CuAlGeS<sub>4</sub> (I-4) | r2SCAN | strongest Raman line: 315 cm-1 | strongest Raman line percent of area: 39 | strongest Raman line efficiency: 4900 ×10⁻⁹ per cm per sr | total Raman efficiency: 13000 ×10⁻⁹ per cm per sr | mean electronic permittivity: 6.53
chalcopyrite LiInSe2 (I-42d) | r²SCAN+rVV10 and r²SCAN | strongest Raman line: 162 cm-1 | strongest Raman line percent of area: 50 | strongest Raman line efficiency: 1500 ×10⁻⁹ per cm per sr | total Raman efficiency: 3000 ×10⁻⁹ per cm per sr | mean electronic permittivity: 5.37
Ga<sub>4</sub>B<sub>6</sub>O<sub>15</sub> (R3) | r2SCAN | strongest Raman line: 349 cm-1 | strongest Raman line percent of area: 19 | strongest Raman line efficiency: 14 ×10⁻⁹ per cm per sr | total Raman efficiency: 76 ×10⁻⁹ per cm per sr | mean electronic permittivity: 2.78
Be<sub>5</sub>Te<sub>3</sub>Se<sub>2</sub> (I-4m2) | r2SCAN | strongest Raman line: 479 cm-1 | strongest Raman line percent of area: 46 | strongest Raman line efficiency: 290 ×10⁻⁹ per cm per sr | total Raman efficiency: 630 ×10⁻⁹ per cm per sr | mean electronic permittivity: 6.42
Li<sub>2</sub>O<sub>2</sub> (dilithium peroxide) (P-62m) | r2SCAN | strongest Raman line: 864 cm-1 | strongest Raman line percent of area: 66 | strongest Raman line efficiency: 470 ×10⁻⁹ per cm per sr | total Raman efficiency: 720 ×10⁻⁹ per cm per sr | mean electronic permittivity: 2.74
Zn<sub>2</sub>Ge<sub>3</sub>O<sub>8</sub> (P4<sub>3</sub>32) | r2SCAN | strongest Raman line: 770 cm-1 | strongest Raman line percent of area: 39 | strongest Raman line efficiency: 81 ×10⁻⁹ per cm per sr | total Raman efficiency: 210 ×10⁻⁹ per cm per sr | mean electronic permittivity: 3.68
HfAuIn (F-43m) | r2SCAN | strongest Raman line: 138 cm-1 | strongest Raman line percent of area: 99 | strongest Raman line efficiency: 11000 ×10⁻⁹ per cm per sr | total Raman efficiency: 11000 ×10⁻⁹ per cm per sr | mean electronic permittivity: 18.83
Sr14Sn3As12 (R3) | r²SCAN+rVV10 and r²SCAN | strongest Raman line: 214 cm-1 | strongest Raman line percent of area: 10 | strongest Raman line efficiency: 2600 ×10⁻⁹ per cm per sr | total Raman efficiency: 26000 ×10⁻⁹ per cm per sr | mean electronic permittivity: 9.46
CaBi<sub>2</sub>SnO<sub>6</sub> (R3) | r2SCAN | strongest Raman line: 73 cm-1 | strongest Raman line percent of area: 33 | strongest Raman line efficiency: 990 ×10⁻⁹ per cm per sr | total Raman efficiency: 3000 ×10⁻⁹ per cm per sr | mean electronic permittivity: 5.04
Sc2VO4(AsO4) (I-4m2) | r2SCAN | strongest Raman line: 937 cm-1 | strongest Raman line percent of area: 22 | strongest Raman line efficiency: 280 ×10⁻⁹ per cm per sr | total Raman efficiency: 1300 ×10⁻⁹ per cm per sr | mean electronic permittivity: 4.24
Mg<sub>3</sub>HgS<sub>4</sub> (Pmn2<sub>1</sub>) | r2SCAN | strongest Raman line: 264 cm-1 | strongest Raman line percent of area: 31 | strongest Raman line efficiency: 190 ×10⁻⁹ per cm per sr | total Raman efficiency: 600 ×10⁻⁹ per cm per sr | mean electronic permittivity: 4.52
Zn<sub>2</sub>P<sub>2</sub>S<sub>6</sub> (zinc hexathiohypodiphosphate) (C2/m) | r²SCAN+rVV10 and r²SCAN | strongest Raman line: 386 cm-1 | strongest Raman line percent of area: 39 | strongest Raman line efficiency: 1700 ×10⁻⁹ per cm per sr | total Raman efficiency: 4200 ×10⁻⁹ per cm per sr | mean electronic permittivity: 6.04